Computed values

HSE06 run on TiAl2MgO6 (R3, no. 146), Gd on the Mg site (remark: further charges may be stable; 4f levels left out) finished: (+/0) defect level above the top of the valence band = 4.28 eV, (+/0) defect level below the bottom of the conduction band = 0.96 eV
r2SCAN with HSE06 band edges run on BaGaBO3F2 (P6_3/m, no. 176), Er on the Ba site finished: luminescence band width at room temperature for capture of a hole by the defect with charge 0 = 0.97 eV
HSE06 run on h-BN (P63/mmc), B on N's site next to a vacancy of N (remark: B_N–v_N(-1) has rearranged away from the named sites) finished: net spin moment at charge -1 = 0 μ_B
r2SCAN+rVV10 run on SnPuKS3 (P2_1/m, no. 11) finished: Pu magnetic moment = 4.71 μ_B
r2SCAN with HSE06 band edges run on AgIrS2O8 (C2/m, no. 12), Ir on the Ag site, defect formation energy minimized over growth conditions (remark: further charges may be stable) finished: formation energy (charge +2, Fermi level at VBM) = 2.28 eV, formation energy (charge +1, Fermi level at VBM) = 2.55 eV, formation energy (charge 0, Fermi level at VBM) = 4.25 eV
r2SCAN with HSE06 band edges run on Cu6Zn3Sn3Se4S8 (Cm), V on Sn's site, site 2a at 0.67 0 0.84 finished: (+/0) defect level above the top of the valence band = 0.14 eV, (+/0) defect level below the bottom of the conduction band = 0.79 eV, (0/-) defect level above the top of the valence band = 0.76 eV, (0/-) defect level below the bottom of the conduction band = 0.16 eV
r2SCAN run on PtIrNiTi (Pmmm, no. 47), (001)-oriented surface, outermost layer half a plane of NiPt, subsurface TiIr finished: surface energy per unit area = 2.83 J m⁻²
r2SCAN run on ZnNi2La2 (Immm, no. 71), (001)-oriented surface, outermost layer La, subsurface Ni2Zn finished: surface energy per unit area = 0.94 J m⁻²